crystal, symmetry, system, theory, remark, calculated band gap [eV]
MgCaGe, No. 216, -, HSEsol, -, 1.08
Co₈NbTa₂Ti, No. 160, -, r2SCAN+rVV10, -, 0.00
Mn₃OF₅, No. 2, "+4.5% biaxial strain in the (001) plane, other dimensions held", GGA-PBEsol, not the ground state, 0.00
SnGeSi₂O₈, No. 35, "+1.6% biaxial strain in the (100) plane, other dimensions held", GGA-PBEsol, -, 1.99
Ga₃N₂As, No. 156, on the lattice of Ga3N2P, GGA-PBEsol, -, 0.00
ZrBr₄, No. 13, on the lattice of ZrCl4, TPSS, -, 2.38
Ga2SeS, P63mc, -0.5% biaxial strain in the (0001) plane, GW (G0W0@PBE), -, 2.11
cubic RbPbBr3, Pm-3m, at 2 GPa, HSEsol, -, 1.84